Computed values

With r²SCAN+rVV10, fully quasi-harmonic, we obtain for rocksalt SnAs (Fm-3m) a r2SCAN full-QHA average linear CTE at 300 K of 19.3 ×10⁻⁶ K⁻¹.